Computed values

With DFT-PBEsol, we obtain for Si3As4 (I-43d) a N(E) within ~0.4 eV of E_F of 0.297 states/eV per atom.
With rev-vdW-DF2, we obtain for PbSiCSn (R3m) (pressure: 3 GPa) an atomic volume of 20.0 Å^3/atom.